AgAlSeS in #24
functional: DFT (r2SCAN)
remark: doubtful: it includes the strain energy of another functional's geometry
mixing enthalpy with respect to I4̄2d AgAlSe₂ and I4̄2d AgAlS₂: 4.746 meV per atom